compound; space group; system; theory; remark; result; experiment
InOF; Fddd; -; r²SCAN+rVV10; -; "density 6.63 g/cm³; cohesive energy 4.48 eV/atom"; density 6.6 g/cm³
LiPd2H; P-3m1, no. 164; wavelength: 633, thickness: 10; r2SCAN meta-GGA; -; "chroma C* 3; share of sunlight that a flat surface absorbs 38 %; transmittance of daylight through a film 10 nm thick 38 %; width of the hyperbolic range of photon energy 0.00 eV; contrast of the reflectance between polarisations at 633 nm 11 points"; -
LaOs3Al2; P6/mmm, no. 191; -; r2SCAN meta-GGA; the magnetic order is undecided; "largest atomic moment 0.54 μB; magnetisation 0.18 T; size of the spin polarisation at Fermi level 1 %; lead of parallel spins over the best other order 3 meV per magnetic atom"; -
NaAgBr2; Pmmn; -; r2SCAN meta-GGA; -; "density 3.98 g/cm³; energy above competing phases 46 meV/atom; cohesive energy 2.74 eV/atom"; -
rock-salt BeSe; -; -; r2SCAN meta-GGA; -; formation energy -0.33 eV/atom; -
ThC4; C2/m; -; r2SCAN meta-GGA; -; "density 7.68 g/cm³; cohesive energy 7.42 eV/atom; states at Fermi level 0.224 per eV per atom"; -
Pb3Ta4O13; R3m; -; HSE06 hybrid DFT; -; computed band gap 4.13 eV; -
LaAgBi2; P4/nmm, no. 129; -; r²SCAN+rVV10, from the Fermi surface; -; mean plasma frequency 4.46 eV; -